Calculated properties

SG4 gives the (100) surface of Y5SbBi4 [Immm] (film 8.8 angstroms in thickness) a DOS near EF (about ±0.2 eV) of 0.258 states/eV per atom.

HSE06 predicts that Mo substituting for Ge in half-Heusler TiPtGe [F-43m] (25% Mo) (remark: doubtful: the moment doesn't fit the electron count, so bands are partly filled on this k-mesh) has a theoretical HOMO-LUMO energy gap ΔEHL of 0.000 eV, a cell spin magnetic moment of 1.5 Bohr magnetons and a maximum local spin moment of 1.354 Bohr magnetons.

r²SCAN gives ZnMoO4 [C2/c] a median optical transition energy E_med of 6.245 eV.

GGA-PBEsol predicts that Ru2Ir2Co5Pt [C2/m] has a DOS near EF (about ±0.4 eV) of 1.377 states/eV per atom, a spin polarization ratio near the Fermi energy of -13.54 % and a maximum local spin moment of 1.543 Bohr magnetons.

DD-RSH-CAM gives an As dopant on an O site in TiO2-II (1 out of 32) a theoretical HOMO-LUMO energy gap ΔEHL of 2.004 eV, a cell spin magnetic moment of 1 Bohr magnetons and a maximum local spin moment of 0.598 Bohr magnetons.

GGA-PBEsol gives the (110) surface of Sc4ZrAg5 [P4/mmm] (film 9.5 angstroms in thickness) a work function Φ of 3.69 eV.

PBEsol+DMFT gives an In dopant on a Ni site (4-fold site) in Ni2VS4 [Imma] (1 out of 8) a highest long-lived on-site d-electron moment in the paramagnetic (PM) phase of 0.523 Bohr magnetons and a max. instantaneous d moment of 1.893 Bohr magnetons.

optPBE-vdW gives the (311) surface of Mn3Ge [Pm-3m] (film 6.5 angstroms in thickness) (remark: doubtful) a total magnetic moment per atom of 0.71 μ_B/atom.

GGA-PBEsol gives the (010) surface of Cs2PdS2 [Immm] (film 7.4 angstroms in thickness) an E_vac − E_CBM of 2.25 eV.

HSE06@PBE predicts that the (100) surface of ordered GaP0.6As0.4 [C2] (film 4.4 angstroms in thickness) has an E_vac − E_CBM of 4.55 eV.

HSEsol gives the (001) surface of Au6Ag5In [Immm] (film 12.2 angstroms in thickness) a theoretical energy band gap of 0.00 eV.

vdW-DF3-opt2 gives a Ga dopant on an Au site (next to 4 Ag and 8 Au) in Au5Ag4 [I4/mmm] (1 out of 15) (remark: doubtful) a DOS near EF (about ±0.4 eV) of 0.308 states/eV per atom.

HSE06 predicts that the (010) surface of Sr2FeTaO6 [P21/c] (11.2 Å film) (remark: not the ground state) has an E_vac − E_CBM of 3.43 eV.

GGA-PBEsol predicts that the (010) surface of SnGe2SeTe2 [Cm] (film 8.4 angstroms in thickness) (remark: doubtful: the k-mesh, or the interpolation on it, may be too coarse) has a theoretical min. direct gap of 0.324 eV.

HSE06 predicts that a neutral P vacancy (site 6 of 6) in InGa4BP6 [P1] (24-atom cell, from the pure elements) (remark: doubtful: it includes the strain energy of another functional's geometry) has a defect formation enthalpy ΔHf of 1.79 eV.

AM05 predicts that neutral interstitial O in SrMnAsO6 [P312] (27-site supercell) (remark: doubtful: the run may have ended in a false, metastable or unconverged electronic or spin state) has a DOS near EF (about ±0.4 eV) of 0.345 states/eV per atom, a spin polarization ratio near the Fermi energy of 64.67 %, a cell spin magnetic moment of 7.2 Bohr magnetons and a maximum local spin moment of 2.264 Bohr magnetons.